Calculated properties

zinc-blende InAs in F-43m, interstitial Cu | DD-RSH-CAM (remark: a lower state may be missing; this method missed its lab check) | most positive thermodynamically stable charge state 1 e | lower end of the stable charge-state range 0.00 e